Calculated properties

Q: What does PBE0-D3(BJ)//ωB97X-D3(BJ) give for the gas-phase bond fission of BBr3(CO) yielding BBr2(CO) + Br (remark: not checked against measurements)?
A: The bond dissociation energy at 0 K is 2.63 eV.